Simulation summary

[HSE] Al replacing Ga or In at the interface of In0.25Ga0.75As grown on GaAs(001), 1.56×10¹⁴ per cm²: segregation energy (from the interior of GaAs) = -0.03 eV, segregation energy (from the interior of In0.25Ga0.75As) = 0.00 eV, partition energy (inside In0.25Ga0.75As less inside GaAs) = -0.03 eV, shift of the band offsets (In0.25Ga0.75As less GaAs) = 0.00 eV
[r²SCAN] Bi-doped NiGe(101)/Ge(111) interface (Bi on Ge site), 0.9×10¹⁴ per cm² (remark: the reference site may not be converged; an idealized interface; this method failed its lab check): segregation energy (from the interior of Ge) = -1.23 eV, segregation energy (from the interior of NiGe) = -1.10 eV
[r²SCAN] H as an interstitial at the interface of Ag(110) on GaAs(110), 1.1×10¹⁴ per cm² (remark: another sort of site lies lower; an idealized interface; this method failed its lab check on Si and Ge): segregation energy (from the interior of GaAs) = -1.53 eV, segregation energy (from the interior of Ag) = -0.49 eV, shift of the electron barrier (doped less clean) = 0.02 eV
[HSE] Zn in place of Al or Ga at the interface of Al0.25Ga0.75As on GaAs(001), 1.56×10¹⁴ per cm²: segregation energy (from the interior of GaAs) = 0.02 eV, segregation energy (from the interior of Al0.25Ga0.75As) = -0.04 eV, partition energy (inside Al0.25Ga0.75As less inside GaAs) = 0.06 eV
[HSE] Ni in place of Mo at the interface of MoSi2(110) on Si(001), 1.12×10¹⁴ per cm² (remark: another sort of site lies lower; an idealized interface; the same calculation in r2SCAN failed its lab check): segregation energy (from the interior of MoSi2) = -1.23 eV, shift of the electron barrier (doped less clean) = 0.07 eV
[HSE] interfacial Ni_Pt in PtSi(110)/Si(111), 1.3×10¹⁴ per cm² (remark: an idealized interface; the same calculation in r2SCAN failed its lab check): segregation energy (from the interior of PtSi) = 0.15 eV, shift of the electron barrier (doped less clean) = 0.01 eV
[r²SCAN] CoSi2(001)/Si0.5Ge0.5(001) interface with interstitial H, 1.62×10¹⁴ per cm² (remark: a nearly equal site gives another shift; the contact is strongly strained; an idealized interface; this method failed its lab check): segregation energy (from the interior of Si0.5Ge0.5) = -1.12 eV, segregation energy (from the interior of CoSi2) = 0.04 eV, partition energy (inside CoSi2 less inside Si0.5Ge0.5) = -1.16 eV
[r²SCAN] Na interstitial at the Si(001)/SiO2 interface, dimer-containing model, 1.69×10¹⁴ per cm² (remark: an idealized interface; this method failed its lab check): segregation energy (from the interior of Si) = -2.93 eV
[r²SCAN] substitutional Se on the As site at the As-terminated Al(001)/GaAs(001) interface, 1.56×10¹⁴ per cm² (remark: the reference site may not be converged; an idealized interface; this method failed its lab check on Si and Ge): segregation energy (from the interior of GaAs) = -0.95 eV
[r²SCAN] Cl interstitial at the interface between Ge and the Si(110) substrate, 1.59×10¹⁴ per cm² (remark: another sort of site lies lower): segregation energy (from the interior of Si) = -0.12 eV, segregation energy (from the interior of Ge) = 0.00 eV, partition energy (inside Ge less inside Si) = -0.12 eV
[HSE] interstitial Cl at the Si0.5Ge0.5/Ge(001) interface, 1.55×10¹⁴ per cm² (remark: the alloy is an ordered stand-in): segregation energy (from the interior of Ge) = -0.21 eV, segregation energy (from the interior of Si0.5Ge0.5) = 0.01 eV, partition energy (inside Si0.5Ge0.5 less inside Ge) = -0.21 eV
[r²SCAN] Sn-doped type-B CoSi2/Si(111) interface (Sn on Si site), 0.65×10¹⁴ per cm² (remark: the contact is strongly strained; an idealized interface; this method failed its lab check): segregation energy (from the interior of Si) = -0.32 eV, segregation energy (from the interior of CoSi2) = -1.14 eV
[r²SCAN] TiN(111)/GaN(10-10) contact with Zn_Ga at the interface, 3.03×10¹⁴ per cm² (remark: the reference site may not be converged; a lone dopant may differ; an idealized interface; this method failed its lab check on Si and Ge): segregation energy (from the interior of GaN) = -1.55 eV
[HSE] Ga in place of Si at the interface of C54-TiSi2(010) on Si(001), 1.35×10¹⁴ per cm² (remark: the contact is strongly strained; the reference site may not be converged; an idealized interface; the same calculation in r2SCAN failed its lab check): segregation energy (from the interior of Si) = -1.43 eV, segregation energy (from the interior of C54-TiSi2) = -0.87 eV, partition energy (inside C54-TiSi2 less inside Si) = -0.56 eV
[r²SCAN] Se-doped NiSi(212)/Si(001) interface (Se on Si site), 0.56×10¹⁴ per cm² (remark: the contact is strongly strained; an idealized interface; this method failed its lab check): segregation energy (from the interior of Si) = -1.48 eV, segregation energy (from the interior of NiSi) = -1.36 eV
[r²SCAN] B substituting for Ge or Si at the Ge/Si(001) heterointerface, 0.84×10¹⁴ per cm²: segregation energy (from the interior of Si) = -0.31 eV, segregation energy (from the interior of Ge) = 0.09 eV
[r²SCAN] CoSi2/Si(001) contact with a half-occupied Co interface layer and Sb dopant atoms on interfacial Si sites, 1.69×10¹⁴ per cm² (remark: the contact is strongly strained; the reference site may not be converged; an idealized interface; this method failed its lab check): segregation energy (from the interior of Si) = -0.90 eV, segregation energy (from the interior of CoSi2) = -1.31 eV, partition energy (inside CoSi2 less inside Si) = 0.41 eV
[r²SCAN] CoSi2/Si(001) contact with a half-occupied Co interface layer and C dopant atoms on interfacial Si sites, 1.69×10¹⁴ per cm² (remark: another sort of site lies lower; the contact is strongly strained; a lone dopant may differ; an idealized interface; this method failed its lab check): segregation energy (from the interior of Si) = -0.14 eV, segregation energy (from the interior of CoSi2) = -2.44 eV, partition energy (inside CoSi2 less inside Si) = 2.29 eV
[HSE] P_Si at the NiSi2(001)/Si(001) interface, 1.69×10¹⁴ per cm² (remark: an idealized interface; the same calculation in r2SCAN failed its lab check): segregation energy (from the interior of Si) = -0.37 eV, segregation energy (from the interior of NiSi2) = -0.62 eV, partition energy (inside NiSi2 less inside Si) = 0.25 eV
[r²SCAN] Ge impurity on the Ga site at the Pt(001)/GaAs(001) interface, 0.78×10¹⁴ per cm² (remark: the reference site may not be converged; an idealized interface; this method failed its lab check on Si and Ge): segregation energy (from the interior of GaAs) = -1.14 eV
[r²SCAN] Al in place of Si at the interface of SiO2 on Si(111), graded model, 1.95×10¹⁴ per cm² (remark: a nearly equal site gives another shift; a lone dopant may differ; an idealized interface; this method failed its lab check): segregation energy (from the interior of Si) = -0.98 eV, potential step from the dopant (rise of SiO2's bands against Si's) = 0.47 eV
[r²SCAN] P in place of As at the interface of In0.25Ga0.75As on GaAs(001), 0.78×10¹⁴ per cm²: segregation energy (from the interior of GaAs) = -0.01 eV, segregation energy (from the interior of In0.25Ga0.75As) = 0.00 eV, shift of the band offsets (In0.25Ga0.75As less GaAs) = 0.00 eV
[r²SCAN] hydrogen on an interstitial interface site of a TiSi(111) film on Si(001), 1.12×10¹⁴ per cm² (remark: an idealized interface; this method failed its lab check): segregation energy (from the interior of Si) = -1.99 eV, segregation energy (from the interior of TiSi) = -0.52 eV, partition energy (inside TiSi less inside Si) = -1.47 eV, shift of the electron barrier (doped less clean) = -0.06 eV
[HSE] C54-TiSi2(010)//Si(001) interface, P on Si site, 1.35×10¹⁴ per cm² (remark: a nearly equal site gives another shift; the contact is strongly strained; the reference site may not be converged; an idealized interface; the same calculation in r2SCAN failed its lab check): segregation energy (from the interior of Si) = -1.03 eV, segregation energy (from the interior of C54-TiSi2) = -0.16 eV, partition energy (inside C54-TiSi2 less inside Si) = -0.87 eV